Simulation summary

| Crystal | Symmetry | System | Functional | Remark | Result |
|---|---|---|---|---|---|
| cubic zirconium vanadate | Pa-3, cubic | Ti_V defect, 1-in-8 replacement | AM05 | - | total spin magnetic moment of the cell 0.999 Bohr magnetons; maximum atom-resolved spin moment 0.214 Bohr magnetons |
| cubic Cs2SnHgBr6 | Fm-3m, cubic | Va_Sn^× defect, 40-site supercell | MS1 | doubtful: the moment doesn't fit the electron count, so bands are partly filled on this k-mesh | total spin magnetic moment of the cell 1 Bohr magnetons; maximum atom-resolved spin moment 0.081 Bohr magnetons |
| tetragonal magnesium boron nitride | P4/mmm, tetragonal | Mn_Mg defect (5-fold site), 1-in-24 replacement | r²SCAN | - | total spin magnetic moment of the cell 5 Bohr magnetons; maximum atom-resolved spin moment 3.938 Bohr magnetons |
| tetragonal gadolinium molybdate | P-421m, tetragonal | Cl_O defect (site 3 of 4), 1-in-24 replacement | GGA-PBEsol | - | total spin magnetic moment of the cell 29 Bohr magnetons; maximum atom-resolved spin moment 6.872 Bohr magnetons |
| monoclinic NaGeSbO5 | C2/c, monoclinic | Al_Ge defect, 1-in-6 replacement | r2SCAN+D3(BJ) | - | total spin magnetic moment of the cell 1 Bohr magnetons; maximum atom-resolved spin moment 0.207 Bohr magnetons |
| orthorhombic Ca3CrN3 | Cmcm, orthorhombic | Va_Ca^× defect (site 1 of 2), 28-site supercell | HISS | - | total spin magnetic moment of the cell 2 Bohr magnetons |
| CaMg2MnSe4 | Fmmm | P substituting for Se (next to 1 Ca, 4 Mg and 1 Mn), 1 in 16 | r2SCAN+rVV10 | - | total spin magnetic moment of the cell 1 Bohr magnetons; maximum atom-resolved spin moment 4.457 Bohr magnetons |
| GaSF | - | neutral Ga vacancy in a sheet, 48-atom cell | r²SCAN | - | total spin magnetic moment of the cell 3 Bohr magnetons; maximum atom-resolved spin moment 0.583 Bohr magnetons |
| monoclinic CsRbK2Cl4 | P2/m, monoclinic | Va_Cl^× defect (next to 1 Cs, 3 K and 2 Rb), 32-site supercell | r2SCAN+D3(BJ)-ATM | - | total spin magnetic moment of the cell 1 Bohr magnetons; maximum atom-resolved spin moment 0.029 Bohr magnetons |
| tetragonal SrCrF4 | I4/mcm, tetragonal | Sr_i^× defect, 24-site supercell | r²SCAN | - | total spin magnetic moment of the cell 18 Bohr magnetons |
| magnesia | - | vanadium dopant on a Mg site, 1-in-27 replacement | r²SCAN | - | total spin magnetic moment of the cell 3 Bohr magnetons; maximum atom-resolved spin moment 2.366 Bohr magnetons |
| RaS2 | C2/c | As substituting for S, 1 in 16 | r²SCAN | - | total spin magnetic moment of the cell 1 Bohr magnetons; maximum atom-resolved spin moment 0.283 Bohr magnetons |
| ramsdellite-type titania | - | Y_Ti defect, 1-in-8 replacement | r2SCAN+D3(BJ) | - | total spin magnetic moment of the cell 1 Bohr magnetons; maximum atom-resolved spin moment 0.747 Bohr magnetons |
| zinc-blende BeS | F-43m | Ir substituting for Be, 1 in 27 | PBEsol+SOC | - | total spin magnetic moment of the cell 2.931 Bohr magnetons; maximum atom-resolved spin moment 1.428 Bohr magnetons; magnitude of the largest atomic orbital magnetic moment 0.401 Bohr magnetons |
| B8 barium monoxide | - | Rb_Ba defect, 1-in-18 replacement | SCAN+rVV10 | - | total spin magnetic moment of the cell 0.935 Bohr magnetons; maximum atom-resolved spin moment 0.055 Bohr magnetons |
| cobaltite (cobalt arsenic sulfide) | - | Te_As defect, 1-in-8 replacement | GGA-PBEsol | doubtful | total spin magnetic moment of the cell 0.374 Bohr magnetons; maximum atom-resolved spin moment 0.055 Bohr magnetons |